- TbTmGeI2 (P3m1): r2SCAN+rVV10 basal-plane hole effective mass 0.61 mₑ, effective hole mass along the crystallographic c axis 8.8 mₑ
- C12H17BrO2 (P-1): r2SCAN+rVV10 hole effective mass m<sub>h</sub>* at 32° from the (100) normal 28 mₑ, hole effective mass at 19° from the b axis 30 mₑ
- PbAmF7 (P21): r2SCAN hole effective mass along [010] 14 mₑ
- Sr<sub>2</sub>MgZn<sub>2</sub>Sn<sub>2</sub>(PO<sub>4</sub>)<sub>4</sub> (P1): r2SCAN hole mass 13° off [1−10] 0.79 mₑ, m<sub>h</sub> at 19° to [100] 6.5 mₑ
- C<sub>10</sub>H<sub>17</sub>NO<sub>3</sub>S (P-1): r2SCAN+rVV10 m<sub>h</sub>* (6° from b*) 11 mₑ, hole effective mass m<sub>h</sub>* at 5° from [001] 23 mₑ
- iodyl disulfate (Pna2<sub>1</sub>): r2SCAN+rVV10 hole effective mass along [010] 6.7 mₑ, hole effective mass along [100] 10 mₑ, effective hole mass along the crystallographic c axis 22 mₑ
- KNa<sub>2</sub>SnF<sub>8</sub> (P2/m): r2SCAN hole effective mass m<sub>h</sub>* at 13° from the (100) normal 33 mₑ
- Pb<sub>2</sub>TcF<sub>8</sub> (C2/m): r2SCAN hole effective mass along [100] 21 mₑ, hole effective mass along [010] 37 mₑ